According to r²SCAN, LuNi2O4 (Fd-3m) has a net magnetic moment of 0.43 μB/atom.
At the r²SCAN+rVV10, harmonic level, RaAg2GeS4 (I-42m) shows a lowest phonon among the waves that double the cell (negative if imaginary) by r2SCAN of 20 cm⁻¹, a highest phonon at Γ without the LO shift by r2SCAN of 391 cm⁻¹, a lowest optical phonon at Γ (negative if imaginary) by r2SCAN of 7 cm⁻¹ and a top of the phonon spectrum by r2SCAN of 411 cm⁻¹.
According to r²SCAN with independent particles and HSE06's gap, AgIn2AsTe2 (I-4m2) has a spread of the onset of absorption between polarisations of 0.32 eV, an electronic permittivity by independent particles of 9.91, a limiting solar efficiency of a film 500 nm thick of 19.9 % and an absorption coefficient at 589 nm of 11.64 per μm.
According to r²SCAN, NaAg3O2 (Ibam) has a formation energy of -0.57 eV/atom.
At the r²SCAN level, MgMnTe2 (P-4m2) shows a density of 4.26 g/cm³, an energy above competing phases of 14 meV/atom and a cohesive energy of 3.19 eV/atom.
At the HSE level, Ca2GaPN4 (Pmn21) shows a calculated least direct gap of 2.66 eV, a density of 3.74 g/cm³ and an energy above competing phases of 196 meV/atom.
At the r²SCAN+rVV10 level, ordered Hg0.25Cd0.75S (P-43m) shows a density of 5.50 g/cm³, an energy above competing phases of 15 meV/atom and a cohesive energy of 2.75 eV/atom.
At the r²SCAN, for the best-conducting or the mean polarisation level, PdCu5Al2 (P4/mmm) (remark: above a zero of ε1 at 4.89 eV that is too damped to count) shows an energy of the lowest plasmon for the best-conducting or the mean polarisation of 15.96 eV.
According to HSE, ordered AgIn0.5Ga0.5S2 (I-4) has a calculated least direct gap of 1.83 eV.
At the r²SCAN level, Cu5Ge (R32) shows a formation energy of 0.01 eV/atom.
At the r²SCAN level, Ge(SeO3)2 (P21/c) shows a net magnetic moment of 0.00 μB/atom.
According to HSE06 with independent particles, at long wavelengths, Cu2InAlSe2S2 (P1) has a long-wave birefringence by independent particles on HSE06's bands of 0.040 and a long-wave refractive index by independent particles on HSE06's bands of 2.48.
At the derived from displacements and Berry phases for the dielectric response (r²SCAN+U) level, LuWO4 (P2/c) shows a lowest polar vibration of 135 cm⁻¹.
At the r²SCAN level, Ba2Pd6As5 (I4/mmm) shows a density of 7.77 g/cm³, an energy above competing phases of 55 meV/atom, a cohesive energy of 4.01 eV/atom and a states at Fermi level of 0.59 per eV per atom.
At the r²SCAN+DMFT at 600 K with no U on the anions level, ScTi5N4 (C2/m) shows a weight of the conductivity under 0.5 eV by DMFT, as a share of the bands' of 97 %, a daylight transmittance of a metal's 10 nm film by DMFT of 30 %, a solar absorptance of a flat surface by DMFT of 45.8 %, an absorption coefficient at 5000 nm by DMFT of 26.4 per μm, a reflectance at 5000 nm by DMFT of 84 % and a paramagnet's gap in DMFT's optics of 0.0 eV.
At the r²SCAN level, the Ta3C2(01-18) surface (R-3m) shows a surface energy of 2.61 J/m2.
At the r²SCAN level, the (211) surface of Sc2Ni2Zn (P4/m) (no spin) shows a surface energy of 1.46 J/m2.
According to r²SCAN, Ba5In6O14 (Cmc21) has a density of 5.54 g/cm³, an energy above competing phases of 85 meV/atom and a cohesive energy of 4.77 eV/atom.
According to r²SCAN, D023 ZrAl3 (I4/mmm) has a product of λ and the phonons' mean square energy of 161 meV² and a logarithmic mean energy of the phonons that couple in r2SCAN, with any correction for spin-orbit coupling of 26.5 meV.
At the r²SCAN+rVV10 level, Ti2Ge (P63/mmc) shows a shear modulus of 86 GPa and a Young's modulus of 213 GPa.
At the r²SCAN+rVV10 level, In2Ga4O9 (C2/m) shows a formation energy of -2.06 eV/atom.
At the r²SCAN level, La6UO12 (R-3) shows a lattice thermal conductivity along a at 300 K by the Boltzmann equation in r2SCAN of 4.14 W/(m K), a lattice thermal conductivity along b at 300 K by the Boltzmann equation in r2SCAN of 4.14 W/(m K), a lattice thermal conductivity along c at 300 K by the Boltzmann equation in r2SCAN of 5.01 W/(m K), a free path beyond which half of the heat is carried at 300 K by the Boltzmann equation in r2SCAN of 44.7 nm, a mean lattice thermal conductivity with one isotope of each element at 300 K by the Boltzmann equation in r2SCAN of 4.43 W/(m K) and a share of the heat-carrying phonons' scattering that is by four-phonon collisions at 300 K by the Boltzmann equation in r2SCAN of 5.2 %.
According to r²SCAN+rVV10, the Bi3TaO7(10-1) surface (P-1) has a surface energy of 0.66 J/m2.
According to r²SCAN+rVV10, PtSnSe (P213) has a lattice thermal conductivity in its best direction at 300 K by the Boltzmann equation in r2SCAN of 11.99 W/(m K).